{"formula": "uncovered (111) face of iridium", "case": "surface Ir atom (bonded to 9 Ir, and to C of the adsorbate; 0.1 Å above the adsorbate-free surface's top heavy atom) beside intact adsorbed CH3, surface coverage 0.98 nm⁻²", "xc": "RPBE ΔSCF on r2SCAN+rVV10 geometries", "core-level Ir 4f7/2 binding energy (from the Fermi level, calibrated to one measured line) [eV]": 60.50, "core-level Ir 4f7/2 binding-energy shift (relative to the substrate's own line) [eV]": -0.31}